DFT results

WZ aluminum arsenide (101̄0) surface, 14.0 Å slab
functional: PBE+D3(BJ)
ionization energy: 5.31 eV
experiment: AlAs (F-43m): ionisation energy 6 eV

anatase HfO2 in I41/amd, (001) surface, 5.2 Å film
functional: HSE06@PBE
ionization energy: 7.11 eV

trigonal B₃N₂P (112̄0) surface in P3m1, 6.9 Å slab
functional: DFT-PBEsol
ionization energy: 4.88 eV

trigonal Al₂GaAs₃ (112̄0) surface in P3m1, 6.0 Å slab
functional: DFT (LDA)
ionization energy: 5.34 eV

orthorhombic FeAsCl (010) surface in Pmn2₁, 17.2 Å slab
functional: DFT-PBE
remark: doubtful
ionization energy: 4.82 eV

monoclinic Al₂Ga₂SiO₈ (001) surface in C2/m, 14.9 Å slab
functional: PBE0
ionization energy: 8.07 eV

trigonal Cd₃SSeTe (112̄0) surface in P3m1, 8.8 Å slab
functional: hybrid DFT (HSE06)
ionization energy: 6.13 eV

LiAlBr4 in Cmmm, (100) surface, 16.8 Å film
functional: PW91
ionization energy: 6.18 eV

rhombohedral CdCs₄AsP (112̄0) surface in R3m, 15.5 Å slab
functional: DFT-PBEsol
ionization energy: 2.45 eV

rhombohedral CaSrSTe (112̄0) surface in R3m, 6.6 Å slab
functional: PBE0@PBE
ionization energy: 4.95 eV

trigonal Al₃Sb₂As (112̄0) surface in P3m1, 6.4 Å slab
functional: SCAN
ionization energy: 5.26 eV

rhombohedral BiNaTe₂ (112̄0) surface in R3m, 5.2 Å slab
functional: PBE0@PBE
ionization energy: 6.02 eV

trigonal SnGe₂SeTe₂ (112̄0) surface in P3m1, 8.5 Å slab
functional: DFT-PBEsol
ionization energy: 4.82 eV

Li2CaGeO4 in I-42m, (100) surface, 7.7 Å film
functional: DFT-PBEsol
ionization energy: 7.06 eV

rhombohedral Pb₂SSe (112̄0) surface in R3̄m, 8.5 Å slab
functional: DFT-PBE
ionization energy: 4.47 eV

orthorhombic Sn₂SSe in Pmc2₁, nanosheet, 2-layer slab
functional: rev-vdW-DF2
remark: doubtful
ionization energy: 4.46 eV

trigonal AlGaSb₂ (112̄0) surface in P3m1, 4.4 Å slab
functional: DFT (r2SCAN)
ionization energy: 5.44 eV

hexagonal HCdOCl (112̄0) surface in P6₃mc, 3.7 Å slab
functional: HSE06@PBE
ionization energy: 8.76 eV

InGa3S4, sheet
functional: RPBE
remark: doubtful
ionization energy: 6.30 eV

orthorhombic Al₃N₂As (100) surface in Imm2, 9.9 Å slab
functional: r²SCAN+SOC
ionization energy: 5.38 eV

rhombohedral Pb₂TeS (112̄0) surface in R3̄m, 8.9 Å slab
functional: DFT-PBE
ionization energy: 4.76 eV

3R-gallium(II) selenide, nanosheet, 1L
functional: WC
ionization energy: 5.64 eV
experiment: GaSe (phase not stated): ionisation energy 5.4 eV

MgSnAs2 in R3m, (11-20) surface, 4.3 Å film
functional: revPBE
ionization energy: 5.28 eV

monoclinic In₂Cu₃ScO₆ (010) surface in C2/m, 9.8 Å slab
functional: DFT-PBEsol
ionization energy: 4.48 eV